DFT results

According to PET-OMat-S (machine-learned potential), Mo4NbW (#164) has a compression modulus of 245 GPa.
According to HSE06, ordered W0.75Mo0.25Se0.5Te1.5 (#156) has a calculated band gap of 0.59 eV.
According to HSE06, ordered Mg0.2Cd0.8Se0.4Te0.6 (#160) has a volume per atom of 32.4 A^3/atom.
According to PBEsol, MgCu2SiS3Te (#8) has a conduction-band effective mass of 0.25 m₀.
According to HSE06, InCu4Lu (#216) (biaxial ε_∥ = +3.6%, (001) plane) has a volume per atom of 16.1 A^3/atom.
According to optB88-vdW, Zr3C2 (#160) has a calculated band gap of 0.00 eV.
According to r²SCAN, Mg3BeP2O (P4/mmm) has a calculated smallest direct gap of 0.239 eV.
At the CHGNet 0.3.0 (machine-learned potential) level, ordered Cu2HgSi0.5Ge0.5S4 (#6) (ε = +1% along [100], all other strain components zero) shows a lowest optical phonon frequency at Γ (imaginary shown as negative) of 22.25 1/cm.